According to SCAN+rVV10, a neutral cesium vacancy defect (v_{Cs}) (next to 6 F) in Cs4HF3 (space group Pm-3m) (32 atoms per supercell) (remark: doubtful: the run may have ended in a false, metastable or unconverged electronic or spin state) has a cell spin magnetic moment of 0.003 μ_B and a max. atomic spin moment ms of 0.000 μ_B. At the PBEsol level, a neutral Mn-on-S antisite in BaMnS2O8 (space group P321) (36-atom cell) shows a cell spin magnetic moment of 16 μ_B and a max. atomic spin moment ms of 3.951 μ_B. At the optB86b-vdW level, a neutral H interstitial in SrNiTeO6 (space group P312) (27-atom cell) shows a cell spin magnetic moment of 1 μ_B and a max. atomic spin moment ms of 0.689 μ_B. According to r2SCAN, a neutral manganese vacancy defect (v_{Mn}) (site 2 of 2) in Na2MnSiSe4 (space group P-4) (32 atoms per supercell) has a cell spin magnetic moment of 5 μ_B and a max. atomic spin moment ms of 4.473 μ_B. At the PBEsol+SOC level, tellurium substituting for copper (Te_{Cu}) (site 1 of 2) in enargite-type Cu3PS4 (1 in every 12 substituted) shows a cell spin magnetic moment of 0.943 μ_B, a max. atomic spin moment ms of 0.267 μ_B and a magnitude of the largest atomic orbital magnetic moment of 0.005 μ_B. At the PBEsol level, antimony substituting for tellurium (Sb_{Te}) in Cd2HgS2Te (space group I-4m2) (1 in every 5 substituted) (remark: doubtful) shows a cell spin magnetic moment of 0.249 μ_B and a max. atomic spin moment ms of 0.054 μ_B. At the r2SCAN+D3(BJ) level, a neutral molybdenum vacancy defect (v_{Mo}) (site 3 of 4) in ordered MoS0.25Se1.25Te0.5 (space group P3m1) (36 atoms per supercell) (remark: doubtful: the moment doesn't fit the electron count, so bands are partly filled on this k-mesh) shows a cell spin magnetic moment of 1.101 μ_B and a max. atomic spin moment ms of 0.128 μ_B. At the PBEsol level, Ca substituting for Tl in Tl2PdHg2Cl8 (space group C2/m) (1 in 4) (remark: doubtful) shows a cell spin magnetic moment of 0.333 μ_B and a max. atomic spin moment ms of 0.387 μ_B.